DFT results

PET-OMat-S (machine-learned potential) predicts that Al<sub>3</sub>AsSb<sub>2</sub> (P3m1, trigonal) has a C<sub>44</sub> of 27.27 GPa and a highest Γ-point phonon frequency of the simulation cell of 347.3 1/cm.
PET-OMAD-S (machine-learned potential) predicts that BaAl<sub>2</sub>Ga<sub>2</sub> (I4/mmm, tetragonal) (1 + 1 superlattice) has a V/N of 22.4 Å^3/atom.
PBE gives MgVAs2 (P63/mmc) a heat of formation of -0.35 eV per atom.
PBE predicts that GaAlAsP (R3m) (4 + 4 superlattice) has a density ρ of 3.787 g/cm³, a mean nearest-neighbour distance of 2.418 Å, a cell parameter a of 3.975 Å, a c lattice constant of 77.90 Å, an average distance between As and its 4 nearest neighbours of 2.459 Å and an average distance between P and its 4 nearest neighbours of 2.410 Å.
r2SCAN predicts that HfTiN2 (C2/m) has a V/N of 10.6 Å^3/atom.
PBEsol gives a sheet of SiTe<sub>2</sub> (silicon ditelluride) (two layers, parallel, Te over Si) a DOS within ~0.2 eV of E<sub>F</sub> of 0.476 states/eV per atom.
LDA gives CrMoN2 (P3m1) (2 + 2 superlattice) a density ρ of 8.371 g/cm³, a mean nearest-neighbour distance of 2.054 Å, a cell parameter a of 2.745 Å, a c lattice constant of 10.70 Å, an average distance between Mo and its 6 nearest neighbours of 2.131 Å and an average distance between Cr and its 6 nearest neighbours of 2.018 Å.
r2SCAN+D3(BJ) gives a sheet of TaS<sub>2</sub> (tantalum(IV) sulfide) (two layers, turned 180°, S over Ta) a vacuum work function of 5.11 eV.